Simulation summary

ωB97M-V//ωB97X-D3(BJ) gives the gas-phase dissociation MnCp(C2H4)(CO)2⁻ (in loosely held pieces) → MnCp(CO)2⁻ + C2H4 (remark: not checked against measurements; the double hybrid and the other functionals disagree) a dissociation energy (T = 0 K) of 0.16 eV.

ωB97M-V//ωB97X-D3(BJ) predicts that the gas-phase dissociation LaCl3(py)⁻ → LaCl2(py) + Cl⁻ (py: pyridine) (remark: not checked against measurements) has a dissociation energy (T = 0 K) of 2.90 eV.

ωB97M-V//ωB97X-D3(BJ) gives the gas-phase dissociation SnF(hmds)⁻ → Sn(hmds)⁻ + F (hmds: bis(trimethylsilyl)amido) (remark: not checked against measurements) a dissociation energy (T = 0 K) of 5.26 eV.

ωB97M-V//ωB97X-D3(BJ) gives the gas-phase dissociation Hf(OMe)4(PMe3)⁺ → Hf(OMe)4⁺ + PMe3 (remark: not checked against measurements) a dissociation energy (T = 0 K) of 2.22 eV.

ωB97M-V//ωB97X-D3(BJ) gives the gas-phase dissociation Sc(NH2)(OEt)2⁻ → Sc(NH2)(OEt) + OEt⁻ (remark: not checked against measurements) a dissociation energy (T = 0 K) of 3.54 eV.